Within RPBE//PBE0-D3(BJ), the gas-phase reaction Al(iPr-amd)(CH3)2 → Al(iPr-amd) + C2H6 (iPr-amd: N,N'-diisopropylacetamidinate) (remark: not checked against measurements) is found to have a reaction enthalpy at 298 K of 155.2 kJ mol⁻¹.
Aluminum-site carbon in monoclinic Al7BN8 (space group Cm) (an ordered alloy, on the 4b site with 4 N neighbours at a mean 1.90 Å) was studied in r2SCAN with HSE06 band edges (remark: the host's gap may be too narrow; this method missed its lab check), where its trap level Et − Ev (−1/+1) equals 3.50 eV and its trap depth Ec − Et (−1/+1) equals 1.58 eV.
Within r2SCAN+rVV10, one Ag atom on free-standing monolayer 1H-MoS2 with one S vacancy in the upper face, at 2% biaxial tension (where it lands from below) (remark: this method missed its lab check) is found to have an out-of-plane position relative to the sheet centre plane of -3.36 angstrom.
Within HSE06 (relaxed in HSE06), Cl-doped amorphous In-Zn-O (one Cl_O, In:Zn = 1:3) (at an O site originally bonded to Zn at 1.97 Å, Zn at 1.99 Å, Zn at 2.06 Å, In at 2.22 Å, Fermi level at the conduction band minimum, against ½Cl2 and ½O2) (remark: a learned potential made the glass; not checked against measurements; one site in one model) is found to have an energy of formation for charge state +1 of 1.16 eV and an energy of formation for charge state -1 of 4.08 eV.
solid In(C7H9O2)3 (C7H9O2 has SMILES CC(=O)C1=C([O-])CCC1) (molecular crystal, space group P21/c, 4 formula units per primitive cell, hypothetical packing copied from the Al analogue) was studied in rev-vdW-DF2, where its mass per unit volume equals 1.638 g/cm³ and its lattice repeat distance along the unique axis equals 15.727 angstrom.
Within ωB97M-V/SMD//B3LYP-D4 with no outer waters, aqueous [Co(C2H3N3)(H2O)5]²⁺ (octahedral, quartet, ligand bound by 1 ring N, protonated at ring N; ligand, in any protonation state: 1,2,4-triazole) is found to have a HOMO energy of -10.487 eV, an ε_LUMO (orbital may be diffuse) of 0.414 eV, a Gibbs energy of solvation in a continuum solvent of -867.8 kJ mol⁻¹ and a μ about the COM of 9.71 D.
Within r2SCAN, N on Ge's site next to interstitial H in diamond-cubic Ge (space group Fd-3m) (in its lowest form at each charge) is found to have a P_min (q = 0), lowest principal value of the elastic dipole tensor Pij (P > 0 for expansion) of -10.4 eV, a middle principal value of the elastic dipole tensor Pij at q = 0 (positive = expands the crystal) of -10.4 eV and a maximum eigenvalue of the elastic dipole tensor Pij for q = 0 (positive = expansive) of 7.3 eV.
Within binary-encounter-Bethe (BEB) theory on Hartree-Fock orbitals with an ωB97M-V threshold, gaseous Zn(allyl)Cl (name: (allyl)chlorozinc) (remark: not checked against measurements) is found to have a total cross section for ionization by electron impact at 70 eV of 13.0 Å², a total cross section for ionization by electron impact at 100 eV of 12.7 Å², a total cross section for ionization by electron impact at 200 eV of 10.3 Å², a total cross section for ionization by electron impact at 500 eV of 6.27 Å² and a total cross section for ionization by electron impact at 1000 eV of 3.91 Å².
The etch step (*Si)SiF3 + HF(g) → *SiH + SiF4(g) (HF breaking the last Si-Si back bond; once the site has reacted with 2 F2; Ge in place of one of the site's Si neighbours) on dimer-reconstructed Si(100)-(2×1) surface with each dimer atom capped by one F (1.18 nm² cell) was studied in r2SCAN+rVV10 (remark: this method missed its lab check on barriers), where its intrinsic barrier from the adsorbed state equals 1.36 eV, its energy of the transition state relative to the isolated reactants equals 1.04 eV, its backward barrier from the adsorbed product state equals 2.81 eV and its overall activation energy with desorption included, taken as the largest climb from any state to a later one equals 1.36 eV.
Within HISS, interstitial H near the interface of Al2O3 on As-terminated In0.5Ga0.5As(001) (1.3 Å into the In0.5Ga0.5As from interface 2, the lower As-terminated (001) face of In0.5Ga0.5As against Al2O3, bonded to 1 As at charge +1, bonded to 1 As at charge -1) (remark: one site in one model; shallow levels aren't counted) is found to have a stable charge state across the In0.5Ga0.5As band gap of 1 e.
Within HSE06-D3//r2SCAN+rVV10, HfCp(NMe2)3 adsorbed on 4H-SiC(0001), with one H on each top Si atom (coverage 1.02 per nm², intact) (remark: not checked against measurements) is found to have an E_slab+ads − E_slab − E_ads,free of -0.81 eV.
A Sn atom (in a molecule with no bond to the surface; bonded to 4 N) of intact adsorbed Sn(NMe2)4 on amorphous SiO2 surface at a coverage of 4.1 OH per nm² (coverage 0.69 per nm²) was studied in PBEsol ΔSCF on r2SCAN+rVV10 geometries (remark: its lab check passed, but had no case like this; one small patch, and a learned potential made the glass; the surface is metastable, as it has a lower form; its calibration, in a metal, may not carry over; at best metastable, as a reacted form is lower), where its Sn 3d5/2 core ionization energy (relative to the vacuum level of the surface with no adsorbate, calibrated using one experimental peak) equals 492.20 eV.
Within harmonic transition-state theory on r2SCAN+rVV10//rev-vdW-DF2, the reaction CHNH2* → NH2* + CH* on Si-terminated C49-TiSi2(021) (axes a < c < b) (remark: the same calculation in rev-vdW-DF2 missed its lab check on barriers) is found to have a log10 of the rate constant of the forward reaction in s⁻¹ at 200 °C of 1.6, a log10 of the rate constant of the forward reaction in s⁻¹ at 300 °C of 3.7, a log10 of the rate constant of the forward reaction in s⁻¹ at 400 °C of 5.1 and a common logarithm of the rate constant of the back reaction in s⁻¹ per site, at 300 °C and unit coverages of -13.3.
Within ωB97X-D3(BJ), a reaction intermediate along the gas-phase insertion pathway from RhCl3 and SiH2 to Rh(SiH2Cl)Cl2 (singlet, with both the old and the new bonds) is found to have a Rh–Cl distance (bond broken in the reaction) of 2.55 angstrom, a Mayer bond index of the Rh-Cl bond that the reaction cleaves of 0.38, a Rh–Si distance (bond formed in the reaction) of 2.19 angstrom, a MBO of the Rh–Si bond that forms in the reaction of 1.09, a Si–Cl distance (bond formed in the reaction) of 2.11 angstrom and a MBO of the Si–Cl bond that forms in the reaction of 0.94.
the gas-phase dissociative electron attachment e⁻ + CHI2 → CHI⁻ + I was studied in CCSD(T)//ωB97X-D3(BJ) (remark: not checked against measurements), where its thermochemical reaction threshold ΔE(0 K) equals 0.72 eV.
the Si(NH2)2F-NHSiH3 + H2O reaction in aqueous solution (Si–N cleavage, silicon nitride cluster model) (2 further explicit waters, in pure water, associative path) was studied in DLPNO-CCSD(T)/CBS//B3LYP-D4 plus ωB97M-V/SMD solvation (remark: this method missed its lab check; the change with temperature is unreliable; ωB97M-V's Si-N barriers are far below those from measured etch rates), where its lg(k/s⁻¹) per bond from Eyring theory in pure H2O at 80 °C equals -0.7 and its lg(k/s⁻¹) per bond from Eyring theory in pure H2O at 160 °C equals -0.2.